a shorted capacitor of polar (Pca21) Hf0.5Zr0.5O2 (111) between Ru(0001) electrodes, 6 cation planes thick, ordered alloy, hcp Ru strained to fit the film, abrupt single-domain model, polarization counted from cubic fluorite, with 1 O added for each outermost cation at its top interface
functional: PBEsol on r2SCAN+rVV10 geometries
remark: not checked against measurements; such voltages were far off in lab checks, mostly with the wrong sign
built-in voltage V_bi (top minus bottom electron barrier, D = 0): 0.54 V

shorted metal-ferroelectric-metal structure of Pca2_1 Hf0.5Zr0.5O2(001) with Mo(110) as top and bottom electrodes, 8 cation layers thick, ordered alloy, bcc Mo strained to match the film, abrupt single-domain model, polarization referenced to cubic fluorite, 1/2 O added per outermost cation at the top interface
functional: PBEsol on r2SCAN+rVV10 geometries
remark: not checked against measurements; such voltages were far off in lab checks, mostly with the wrong sign
built-in voltage V_bi (top minus bottom electron barrier, D = 0): -0.03 V